Simulation summary

Task: estimate the scalar-relativistic r²SCAN result for the Mo + Tl system (two neutral atoms in free space) (for the lowest state found, signed by the polarity of the thallium end).
Answer: dipole moment (2.6 Å apart) -0.79 D

Task: estimate the rev-vdW-DF2 result for an antiparallel bilayer of Bi2Se3 on InSe in AbbA BaCbA stacking (site order bottom to top, uppercase = anion, coherently strained layers) (remark: not checked against measurements).
Answer: valence band maximum relative to the vacuum above -5.802 eV and conduction band minimum relative to the vacuum above -5.101 eV

Task: estimate the one-shot HSE06 on r²SCAN+rVV10 orbitals and geometries result for a free-standing (010) slab of polar orthorhombic (Pca21) Hf0.5Zr0.5O2 with 6 cation layers (polar axis c, Hf and Zr in alternate planes, in-plane lattice relaxed, with areas as cut, bare) (remark: not checked against measurements).
Answer: surface energy (mean of both faces) 1.8 J/m2, energy relative to the bulk monoclinic (P21/c) phase 566.9 meV per cation and energy of the crystal that it was cut from relative to the bulk monoclinic (P21/c) phase 66.1 meV per cation

Task: estimate the r²SCAN+rVV10 on rescaled rev-vdW-DF2 geometries result for In in place of one Al atom 4.7 Å below the Al(111) surface (remark: the same calculation in rev-vdW-DF2 missed its lab check on pure metals).
Answer: substitution energy (In taken from gaseous InH3 minus 3/2 H2, Al returned to solid Al) -1.22 eV

Task: estimate the ωB97M-V/SMD//B3LYP-D4 with no outer waters result for the aqueous conversion of C5H9NO4 (singlet, protonated at amine N and carboxyl O) to C5H9NO4 (singlet, closed by a hydrogen bond from an acidic OH to another of its oxygens, protonated at amine N and carboxyl O) (ligand, in any protonation state: L-glutamate) (remark: not checked against measurements).
Answer: standard Gibbs energy change at 25 °C -6.1 kJ/mol

Q: What does transition-state theory on HSE06-D3(BJ)//r²SCAN+rVV10 give for the reaction Ge2H6(g) → Ge2H5* + H* (dissociative adsorption) at two neighbouring rebonded atoms at a step's foot (bare Si and bare Si) on otherwise H-passivated Si(001)-2×1 surface with rebonded SB steps (4.73 nm² slab cell) (remark: r2SCAN+rVV10 missed its lab check on barriers; the saddle may be that of another motion)?
A: The log10 of the rate constant of crossing the barrier in s⁻¹ (from the adsorbed state, 1000 °C) is 11.8.

Q: What does B2GP-PLYP-D3(BJ)//ωB97X-D3(BJ) give for the gas-phase dissociation GeH2Me → GeHMe + H (remark: not checked against measurements)?
A: The bond dissociation energy at 0 K is 2.34 eV.

Task: estimate the transition-state theory on r²SCAN+rVV10 result for the reaction EtSH → SEt* + H* (by S-H scission; EtSH = ethanethiol) on bare (110) face of tungsten (A = 1.13 nm², P = 10 Pa) (remark: this method missed its lab check on sticking probabilities; an upper limit; no saddle was found).
Answer: log10 of the reaction probability per collision (250 °C) 0.0